DFT results

We ran r2SCAN+rVV10 on the etch step (*Si)SiF3 + HF(g) → *SiH + SiF4(g) (HF breaking the last Si-Si back bond; once the site has reacted with 2 F2; Ge in place of one of the site's Si neighbours) on F-terminated Si(100)-(2×1), one F per dimer atom (1.18 nm² cell) (remark: not checked against measurements) and found that its adsorption energy of the reactant in the initial state, negative when bound is -0.32 eV, its reaction energy ΔE = E(separated products) − E(separated reactants) is -1.32 eV, its final-state energy before desorption, relative to the separated reactants is -1.77 eV and its desorption energy of the volatile product is 0.44 eV.

We ran HSE06-D3(BJ)//r2SCAN+rVV10 on the etch step (*O)2Si(OH)2 + SF4(g) → (*O)2SiF(OH) + SF3(OH)(g) (SF4 replacing OH) on α-quartz SiO2(0001) with 9.7 OH per nm², all in geminal Si(OH)2 pairs (1.44 nm² cell) (remark: not checked against measurements) and found that its adsorption energy of the reactant in the initial state, negative when bound is -0.25 eV, its reaction energy ΔE = E(separated products) − E(separated reactants) is -0.28 eV, its minimum ΔE_rxn over the sites sampled (separated reactants → separated products) is -0.38 eV, its final-state energy before desorption, relative to the separated reactants is -0.19 eV and its desorption energy of the volatile product is -0.09 eV.